r²SCAN predicts that TlY3(211) [Pm-3m] has a work function of 3.3 eV. r2SCAN, without spin-orbit coupling, at 300 K gives Ga2GeS [I-42d] a density-of-states mass of the electrons of 0.09 mₑ and a density-of-states mass of the holes of 1.76 mₑ.